Simulation summary

Crystal & Space group & Case & Functional & Result & measured \\
\hline
LuMnMo2ReO12 & R3 & - & r2SCAN+U & enthalpy of formation -2.27 eV per atom & - \\
orthorhombic NiNb$_{4}$B$_{5}$ & Cmcm, No. 63 & - & PBE & density 7.48 g/cm³; formation energy with respect to competing phases 4 meV/atom; cohesive energy 7.13 eV per atom; Fermi-level density of states 0.35 per eV per atom & - \\
monoclinic Al$_{3}$BN$_{4}$ & Pm, No. 6 & - & r2SCAN & volume per atom 9.3 Å^3/atom & - \\
RbEuO2 & R-3m & U: 5, valence: 3 & r2SCAN+U, with Eu³⁺ and U = 5 eV & uppermost filled 4f level position calculated with r2SCAN + Hubbard U -3.6 eV; lowest-lying empty 4f level position calculated with r2SCAN + Hubbard U 2.2 eV & - \\
rhombohedral ZrSrN$_{2}$ & R-3m, No. 166 & - & G0W0 from r2SCAN & smallest direct quasiparticle gap from G0W0 on top of r2SCAN 1.69 eV; E$_{g}$,dir − E$_{g}$ (G0W0 on r2SCAN) 0.53 eV & - \\
tetragonal TlFeAs & P4/nmm, No. 129 & - & r2SCAN+rVV10 & largest site-resolved magnetic moment 2.84 μ_B; μ_0M_s 0.00 T; spin polarization ratio at the Fermi energy (absolute value) 0.0 %; energy of the lowest non-ferromagnetic order relative to the ferromagnetic state -171 meV per magnetic atom & - \\
Mg2Al2SbN5 & P21 & - & HSE06 & calculated VBM–CBM gap 3.57 eV & - \\
cubic Os$_{2}$WMg & Fm-3m, No. 225 & - & r2SCAN & enthalpy of formation -0.05 eV per atom & - \\
PdCuAuZn & P4/nmm & - & r2SCAN & enthalpy of formation -0.29 eV per atom & - \\
hexagonal Cu$_{3}$Rh$_{2}$La & P6/mmm, No. 191 & - & r2SCAN & enthalpy of formation -0.29 eV per atom & - \\
cubic Co$_{16}$Fe$_{9}$Si$_{7}$ & Fm-3m, No. 225 & - & r2SCAN & volume per atom 11.0 Å^3/atom & - \\
cubic TcNbBaNaO$_{6}$ & F-43m, No. 216 & - & r2SCAN & μ_0M_s 0.00 T & - \\
rhombohedral MgNiO$_{6}$H$_{6}$ & R3, No. 146 & - & r2SCAN+rVV10 & calculated VBM–CBM gap 2.29 eV & - \\
orthorhombic BaF$_{2}$ & Pnma, No. 62 & - & HSE06 & enthalpy of formation -4.00 eV per atom & BaF2 (Fm-3m): formation enthalpy = -1207.1 kJ/mol (298 K) \\
orthorhombic AlNiLi$_{2}$O$_{4}$ & Imma, No. 74 & - & r2SCAN+U & magnetic moment 0.19 μ_B/atom & - \\
monoclinic ZrYF$_{7}$ & P2$_{1}$/m, No. 11 & - & PBE & enthalpy of formation -3.92 eV per atom & - \\